Compound & Space group & Case & Method & Remark & Result \\
\hline
(10$\bar{1}$0) LaCl$_3$ & - & reaction La* + 3 Cl* + 2 H(Me2amd)(g) → La vacancy + LaCl(Me2amd)2(g) + 2 HCl(g) (Me2amd = N,N'-dimethylacetamidinate) at a top La atom (originally bonded to 8 Cl), 1.96 nm² slab cell & rev-vdW-DF2//r2SCAN+rVV10 & r2SCAN+rVV10 missed its lab check on which materials etch & ΔE$_{overall}$ per atom removed 5.18 eV \\
dimolybdenum carbide & Pbcn, #60 & interstitial S (S$_{\mathrm{i}}$) diffusion, kick-out configuration with S in place of C at the energy minimum, taken at the highest saddle for 3D migration, with 6 Mo and 1 C around S and host C away from the lattice positions & r2SCAN & - & energy quantum of the softest of the three localised sulfur vibrations with the host held fixed 41 meV; ħω_2 of S in the frozen host (ω$_1$ ≤ ω$_2$ ≤ ω$_3$) 52 meV; highest S vibrational frequency ħω in the rigid-lattice approximation 58 meV \\
hydroxylated β-Ga$_2$O$_3$(010) surface with 5.8 terminal and 5.8 bridging OH groups per nm² & - & surface O atom (bonded to H and Ga, and to Zr of the adsorbate; accepting an H bond from O; 0.6 Å below the adsorbate-free surface's top heavy atom) beside the adsorbed product of the step O-H* + Zr(NMe2)4 → O-Zr(NMe2)3* + HNMe2, adsorption density 0.73 nm⁻² & HSE06 ΔSCF on r2SCAN+rVV10 geometries & its lab check passed, but had no case like this; the product may have lower forms & O 1s BE (vs. E$_{vac}$ of the adsorbate-free surface, one-point calibration to experiment) 536.33 eV; XPS chemical shift of O 1s from the substrate component 0.58 eV \\
sinoite (disilicon dinitride oxide) & - & N monovacancy adjacent to substitutional Al on the Si site, global-minimum configuration found for each charge state & DD-r2SCAN & the supercell may bias an open shell's anisotropy; not checked against measurements & lowest eigenvalue of the elastic dipole tensor in charge state -1, with the Fermi level at the VBM (positive for lattice expansion) -5.2 eV; middle of the three eigenvalues of the elastic dipole P, charge state q = -1, Fermi level pinned at the VBM, P > 0 for expansion 7.5 eV; elastic dipole tensor, max. principal value (q = -1, E$_F$ at VBM, > 0 for expansion) 14.9 eV \\
monoclinic zirconia & P2$_1$/c, #14 & substitutional Ti on the Zr site, μ$_{tot}$(q = +1) = 1 μB, μ$_{tot}$(q = 0) = 0 μB & HSE06 & the same atoms are lower as another defect; the host also self-traps holes; from an extrapolated curve; such barriers missed their lab check, and real ones can be far lower & classical hole capture barrier at charge 0 from the configuration coordinate diagram 0.12 eV; Marcus hole-capture barrier, q = 0 0.13 eV \\
ZrSiO4 & I41/amd & Al on Si's site next to Al on Si's site, charge -1, spin 1/2, about Cs symmetry, nucleus: O with 1 Al at 1.73 Å and 2 Zr at 2.05 to 2.20 Å, 2.78 Å from the atom with the most spin, mean of 2 alike & DD-PBE0 on HSE06 geometries & this charge is never the stable one & ¹⁷O isotropic hyperfine coupling constant -4.18 MHz; anisotropic ¹⁷O hyperfine coupling constant b (A∥ = a + 2b) -5.79 MHz; ∫(ρ↑ − ρ↓) dV over the atom's Voronoi cell 0.032 electrons \\
Ru(tmm)(CO)3 adsorbed on Al/Ru-terminated RuAl(110) & - & tmm: trimethylenemethane & detailed balance with unit sticking on r2SCAN+rVV10//rev-vdW-DF2 & the same calculation in rev-vdW-DF2 missed its lab check on binding energies; a pose with a barely broken bond is lower; some starts fell apart, so it may be short-lived; the slab's lower magnetic state isn't used & log₁₀ of the desorption rate coefficient in s⁻¹ at 200 °C -18.2; log₁₀ of the desorption rate coefficient in s⁻¹ at 300 °C -11.7; log₁₀ of the desorption rate coefficient in s⁻¹ at 400 °C -7.2 \\
oxygen interstitial close to the amorphous ZrO$_2$/amorphous Al$_2$O$_3$ interface & - & host a-ZrO$_2$, depth from interface 2: 3.2 Å, bonded neighbors: 2 O at q = +2, 3 Zr at q = -2 & HSE06 & one site in one model; a metastable level; the defect moves or rebonds away from this site; its depth differs with its charge; this method missed its lab check; includes rebonding & configuration coordinate displacement ΔQ for the 0/-1 transition 5.0 amu^½ Å \\
bimolecular surface reaction of WCl$_6$ and BH$_2$ adsorbates to WCl$_5$ and BH$_2$Cl adsorbates on the (110) face of tungsten & - & - & RPBE//rev-vdW-DF2 & this method puts whole depositions too far uphill & ΔE$_{rxn}$ (species adsorbed separately) -2.48 eV \\
amorphous In-Ga-Zn oxide (In:Ga:Zn = 4:2:3) & - & Ga atom (neighbours O at 1.82 and 1.97 Å; H at 1.68 Å; nearest metal Zn at 2.76 Å; 1.68 Å from the defect) with the most spin in its sphere at an O vacancy holding one H (charge 0; as H on metal; the missing O was bonded to 1 In, 1 Ga and 1 Zn; nearest metals Ga at 2.1 Å, Zn at 2.2 Å, In at 2.5 Å, Zn at 3.0 Å and Zn at 3.5 Å) & r2SCAN & a learned potential made the glass; it may ionize in a larger cell; this form is never the stable one in HSE06 & s-projected atomic spin population (PAW sphere) 0.139 electrons; spin-up minus spin-down p occupancy of the atom's PAW sphere 0.120 electrons; d-orbital spin population in the atom's PAW sphere -0.001 electrons \\
cluster of 3 Ru atoms on the bare monoclinic WO$_3$(001) surface & - & most stable cluster geometry obtained, surface reaction not included & r2SCAN+rVV10 & this method missed its lab check; an atom lies within the surface; may include a change of the surface itself & binding energy of one atom to the rest of the adsorbed cluster, relative to an isolated adatom (positive if bound) 0.63 eV \\
single Ag atom adsorbed on the Mo(110) surface at a biaxial tensile strain of 1.5% & - & - & r2SCAN+rVV10 & not checked against measurements & surface migration energy by the hopping mechanism, easiest direction 0.190 eV \\
bare Al(111) & - & ordered monolayer of the phosphonic acid C8H19O3P (R-PO(OH)2 → RPO3* + H2, R = octyl), 4.15 molecules per nm², 2 per cell & rev-vdW-DF2 & not checked against measurements; a thicker slab binds a little more weakly & reaction energy per molecule relative to the uncoated surface and gas-phase molecules (negative = favorable) -3.80 eV; areal reaction energy ΔE/A (uncoated surface and gas as reference, ΔE < 0 favorable) -15.7 eV/nm² \\
amorphous ternary oxide containing indium and zinc in a mole ratio of 5 to 1 & - & In atom (bonded to 5 O and 1 H; to 6 O without the defect; 1.90 Å from the defect) at an O vacancy holding one H (charge +1; as H on metal; the missing O was bonded to 2 In and 1 Zn; nearest metals Zn at 1.9 Å, In at 2.2 Å, In at 2.6 Å, Zn at 2.7 Å and In at 3.3 Å) & r2SCAN & not checked against measurements; a learned potential made the glass; includes a lasting rearrangement of the glass; without the cell's charged background, about 0.2 eV higher per unit of positive charge; with the core hole its sign may differ & initial-state contribution to the In 1s binding energy shift from the average over In atoms in the defect-free film 0.08 eV; initial-state In 1s core-level binding energy shift relative to the same atom in the defect-free structure 0.01 eV \\
rutile SnO2 & P42/mnm & Cd on Sn's site, in its lowest form at each charge & HSE06 & the supercell may bias an open shell's anisotropy; not checked against measurements & minimum principal component of the elastic dipole tensor for q = 0 (positive = expansive) 4.3 eV; intermediate eigenvalue of the elastic dipole tensor in charge state 0 (positive for lattice expansion) 4.9 eV; highest principal component of the elastic dipole tensor, P$_{max}$ (charge state 0, positive for expansion of the host) 7.7 eV \\
interstitial O in the subsurface of Ni/Si-terminated NiSi(010) & - & a, b, c labelled so that b < a < c, 1.7 O atoms per square nanometre, most stable site 2.15 to 4.3 Å beneath the surface & rev-vdW-DF2 & metastable, as a structure with a displaced host atom lies lower & z(O) − z(top atoms of clean surface) -3.11 Å; r(O–nearest Si) 1.71 Å; r(O–nearest Ni) 2.02 Å; Bader net atomic charge Q(O) -1.49 e \\